Crystal & Symmetry & Theory & Result \\
\hline
CrNi$_{5}$ & Amm2 & GGA-PBEsol & a 3.996 Å; b 2.446 Å; unit-cell parameter c 12.81 Å; mass per unit volume 9.165 g/cm3; mean distance to the closest neighbouring atom 2.424 Å; mean Ni–neighbor distance (12 nearest neighbors) 2.454 Å \\
Pd14ZnAs & Amm2 & r2SCAN meta-GGA & a 8.937 Å; b 5.771 Å; unit-cell parameter c 9.251 Å \\
Al$_{4}$AsInSb$_{4}$ & R3m & r2SCAN meta-GGA & a 4.351 Å; unit-cell parameter c 53.40 Å \\
CInScTi$_{2}$ & P2/m & r2SCAN meta-GGA & a 4.263 Å; b 4.263 Å; unit-cell parameter c 4.470 Å \\